Calculated properties

At the r²SCAN+rVV10 level, C14H12BF2NO2 (space group Cc) shows a formation enthalpy of -0.4 eV per atom. At the r2SCAN level, the Ca-Y-Al compound Ca3YAl8 (space group P3m1, no. 156) shows a width of the hyperbolic frequency range of 0.00 eV and an absorptive part ε_2 of the interband dielectric function averaged from 800 to 2500 nm of 43. At the r2SCAN level, the Hf-Nb-Ru compound HfNb3Ru4 (space group Pmmm, no. 47) shows a Hf 5d contribution to N(E_F) in states per eV per Hf atom of 0.26, a Nb 4d contribution to N(E_F) in states per eV per Nb atom of 1.31 and a Ru 4d contribution to N(E_F) in states per eV per Ru atom of 0.79. According to r²SCAN+rVV10, barium strontium arsenide (Ba2SrAs4) (space group Fdd2, no. 43) has an electric field gradient V_zz at Ba of -3.88 ×10²¹ V/m², an EFG asymmetry parameter η at the Ba site of 0.91, an absolute value of the nuclear quadrupole coupling constant of barium of 22.1 MHz, a frequency of the uppermost Ba NQR line of 12.5 MHz, an electric field gradient V_zz at Sr of 5.75 ×10²¹ V/m² and an EFG asymmetry parameter η at the Sr site of 0.52. At the r²SCAN+rVV10 level, GdHICl (space group P63mc) shows an E_hull of 12 meV per atom, a cohesive energy (E_coh) of 4.07 eV per atom, a calculated density of 5.67 g/cm^3 and a SOC-corrected formation energy of -1.718 eV per atom. At the r2SCAN level, Sc3Mg2 (space group P4/mmm) shows a first-neighbor distance r(Sc–Mg) of 3.11 angstrom and a smallest scandium–scandium separation d_min of 3.21 angstrom. At the HSE06 level, Ba4PtSBr2 (space group P2/m) shows a calculated VBM–CBM gap of 0.0 eV. At the r²SCAN+rVV10 level, Y6BiAs4 (space group Cmcm) shows a mean Y Bader volume of 18.0 Å3, a mean Bi Bader volume of 47.3 Å3 and a mean As Bader volume of 33.9 Å3.